## Ca3Cu4Si4 (No. 71)
r2SCAN meta-GGA results
average net Bader charge per Ca atom: 1.35 e
average net Bader charge per Cu atom: -0.27 e
average net Bader charge per Si atom: -0.74 e

## WCr2Rh9 (No. 160)
r2SCAN meta-GGA results
average net Bader charge per W atom: 1.10 e
average net Bader charge per Cr atom: 1.02 e
average net Bader charge per Rh atom: -0.35 e